Computed values

Compound	Symmetry	System	Method	Surface energy γ [J/m²]
Pd₅Cu₂Ga	No. 55	(001) surface plane	r2SCAN	1.62